Task: estimate the DFT (LDA) result for Ti2Ni5Pd (I4/mmm) (remark: doubtful: it includes the strain energy of another functional's geometry).
Answer: energy of mixing from TiNi3 and TiPd3 in the Pm-3m structure 34.31 meV/atom